Ca-Ge codoped zincblende GaN with 12.5% and 12.5% of the cations replaced, respectively, no applied stress, one SQS realization with cell contents Ga$_{36}$Ca$_{6}$Ge$_{6}$N$_{48}$ by DFT-LDA (remark: the same calculation in HSE06 missed its lab check) => theoretical bandgap energy (counting any defect levels) 1.22 eV
tetragonal (P42/nmc) HfO2 with Sc on 6.25% of the cation sites and V on 6.25% of the cation sites, stress-free, one quasi-random Hf28Sc2V2O64 cell by DFT-LDA (remark: not checked against measurements; the tetragonal cell is distorted, and is tetragonal only on average) => theoretical bandgap energy (counting any defect levels) 2.32 eV
w-GaN:In with In at 16.7% of cation sites, (0001)-oriented film at -3% epitaxial strain, biaxial, one Ga$_{40}$In$_{8}$N$_{48}$ special quasirandom structure, uniform switching through the hexagonal layered (h-BN-type) phase by HSE06 on r²SCAN+rVV10 geometries => theoretical bandgap energy (at the transition state) 2.31 eV
polar orthorhombic (Pca21) ZrO$_{2}$ with Ba on 3.12% of the cation sites and W on 3.12% of the cation sites, stress-free boundary conditions, one quasirandom Zr$_{30}$BaWO$_{64}$ simulation cell, whole-cell polarization switching that swaps polar and spacer layers by HSE06 on r²SCAN+rVV10 geometries => theoretical bandgap energy (at the transition state) 4.17 eV